DFT results

amorphous In-Ga-Zn oxide (In:Ga:Zn = 1:1:4), O atom (bonded to 1 In and 3 Zn; 3.47 Å from the defect) at interstitial H (charge -1; as H on metal; nearest metals Zn at 1.6 Å, Zn at 1.8 Å, In at 2.9 Å, Zn at 3.0 Å and In at 3.3 Å) / r2SCAN (remark: not checked against measurements; a learned potential made the glass; usually not the lowest form at this charge; without the cell's charged background, about 0.2 eV higher per unit of positive charge; with the core hole its sign may differ) / initial-state O 1s binding-energy shift (relative to its element's mean in the defect-free film): -0.34 eV / initial-state O 1s binding-energy shift (relative to the same atom without the defect): -0.04 eV
amorphous In-Ga-Zn oxide (In:Ga:Zn = 4:2:3), O atom (bonded to 2 In and 2 Zn; 3.82 Å from the defect) at interstitial H (charge +1; as a hydroxyl; nearest metals Zn at 2.4 Å, In at 2.5 Å, Zn at 2.5 Å, In at 2.6 Å and In at 2.6 Å) / r2SCAN (remark: not checked against measurements; a learned potential made the glass; without the cell's charged background, about 0.2 eV higher per unit of positive charge; with the core hole its sign may differ) / initial-state O 1s binding-energy shift (relative to its element's mean in the defect-free film): 0.30 eV / initial-state O 1s binding-energy shift (relative to the same atom without the defect): 0.08 eV